Simulation summary

Compound; Symmetry; Theory; Result
monoclinic AgAuO2; C2/m; DFT-r2SCAN; "mass per unit volume 9.63 g/cm3; signed distance to the hull of all other phases (positive above) 44 meV atom⁻¹; energy of cohesion 3.17 eV per atom"
rhombohedral Bi4Te5S; R-3m; rev-vdW-DF2; magnetic moment per atom 0.0 Bohr magnetons per atom